r2SCAN meta-GGA predicts that Ni12B5As in Immm, no. 71 has a CIELAB lightness L* of 81, a CIELAB a* of -2, a CIELAB b* of 5 and a CIELAB chroma of 6.
r2SCAN meta-GGA predicts that intermetallic WMnNi14 in P4/mmm, no. 123 has an on-site magnetic moment m_W of -0.07 μ_B and an on-site magnetic moment m_Mn of 3.69 μ_B.
r2SCAN meta-GGA predicts that Cu4La4O4SeS3 in P4mm, no. 99 has a splitting of the top two valence bands of 0.00 eV.
r2SCAN meta-GGA gives Ca2AgAu4Si3 (calcium silver gold silicide) in P-4m2, no. 115 a ⟨q_Bader⟩(Ca) of 1.47 e, a ⟨q_Bader⟩(Ag) of -0.04 e, a ⟨q_Bader⟩(Au) of -1.05 e and a ⟨q_Bader⟩(Si) of 0.44 e.
r2SCAN meta-GGA gives intermetallic CaLa2Sn9 in P4/mmm, no. 123 a ⟨V_Bader⟩(Ca) of 14.4 Å^3, a ⟨V_Bader⟩(La) of 23.0 Å^3 and a ⟨V_Bader⟩(Sn) of 29.7 Å^3.
HSE06 hybrid DFT gives NpP2ClO8 in C2/m, no. 12 a calculated Eg of 1.9 eV.
r2SCAN meta-GGA predicts that LiGeSbSe3 in P3m1 has a closest Ge–Se contact distance of 2.69 Å, a closest Li–Se contact distance of 2.76 Å and a closest Sb–Se contact distance of 2.85 Å.
r²SCAN+U+rVV10 gives C2H7MnO8P in P21/c a pressure coefficient of the band gap dE_g/dP of -87.8 meV/GPa, a calculated slope of Eg versus the natural logarithm of volume of 3.44 eV, a calculated change in the smallest direct energy gap per unit volumetric strain of 3.41 eV, a fractional change in magnetic moment per fractional change in volume of 0.01 and a B of 39.2 GPa.
r2SCAN meta-GGA gives Ba2Mo2N5 in C2/m a ⟨q_Bader⟩(Ba) of 1.47 e, a ⟨q_Bader⟩(Mo) of 2.11 e and a ⟨q_Bader⟩(N) of -1.43 e.
r2SCAN meta-GGA predicts that Na2DyMoO8P in Ibca, no. 73 (remark: 4f levels left out) has an E above hull of 22 meV/atom and a density of 4.13 g/cm³.
r²SCAN+U gives Mg30NiCrO32 in P4/mmm a volume per atom of 9 Å³ per atom.
r2SCAN meta-GGA gives Ca4Ga3Sn in Pmm2 a ⟨q_Bader⟩(Ca) of 1.36 e, a ⟨q_Bader⟩(Ga) of -1.30 e and a ⟨q_Bader⟩(Sn) of -1.53 e.